First-principles data

* hexagonal-diamond Ge in P63/mmc, interstitial Cu: r2SCAN with HSE06 band edges transition level above valence band (+1/0) 0.38 eV, transition level below conduction band (+1/0) 0.01 eV; vs measured: Ge (Fd-3m): defect level above the valence band 0.23 eV (for Cu, interstitial Cu, deep donor, level H3, p-type, DLTS), defect level above the valence band 0.23 eV (single crystal, for Cu, interstitial, deep donor, DLTS)
* Mn5Co in Cmmm, (010) slab, terminated by 2 Mn over MnCo: r2SCAN meta-GGA tensile surface stress averaged over directions 2.2 N/m